DFT results

KFeHf2O6 (space group Pmmm) | PBEsol | computed energy gap 0.0 eV
AgGaSeS (space group I212121), -1% biaxial strain in the (001) plane | r2SCAN | unit-cell parameter a 5.700 Å | b-axis length 5.922 Å | lattice parameter c 10.87 Å | density 5.226 g/cm³ | ⟨d_NN⟩ 2.384 Å | minimum first-shell distance around S 2.299 Å
PbSnHf2O6 (space group P4/mmm), at 6 GPa | PBEsol | change in cell volume -3.038 %
ordered Sr0.5Ca0.5TiO3 (space group Fm-3m) | SCAN | volume per atom 12 Å3/atom